Calculated properties

| Formula | System | Theory | Remark | Reaction energy, ΔE [eV] |
|---|---|---|---|---|
| regular B-N bond near the interface of h-BN on monolayer WSe2 | 1.9 Å into the h-BN from interface 1, total charge 0, reaction: among the atoms of B-N + H2, a step that breaks H-H and forms B-H and N-H | HISS | one path at one site in one model; may include a change elsewhere in the stack; not checked against measurements | 1.30 |
| N_2O≡Si dangling bond near the Si(001)/Si4O5N2 interface | 1.9 Å into the amorphous Si4O5N2 from interface 1, total charge 0, reaction: Si-H + NH3 → Si-NH2 + H2 | RPBE | one path at one site in one model; an end point may not be fully relaxed; the path dips below its start; not checked against measurements | -0.21 |